Computed values

When an antiparallel bilayer of CaBr2 in the CdI2 structure undergoing interlayer sliding from AbC AcB to AbC BaC stacking (anion positions in capital letters, lowest atomic plane first) is calculated with DFT (LDA) (remark: not checked against measurements), the line energy of a shear domain wall in the Frenkel-Kontorova model is 0.394 eV/nm, the tensile domain-wall energy per unit length in the FK model is 0.619 eV/nm and the width of a tensile domain wall in the Frenkel–Kontorova model is 4.52 nm.